DFT results

Random substitution of aluminum by tungsten in RuAl (ruthenium aluminide) [Pm3̄m] (mean over directions with stationary atoms, defect-to-lattice-site ratio 6.1:100, or 12% of the aluminum positions) was studied in PBEsol + Kubo-Greenwood, where its electrical resistivity in the T → 0 limit equals 32.6 μΩ cm and its residual electrical resistivity normalized by defect concentration equals 5.3 μΩ cm per % of sites.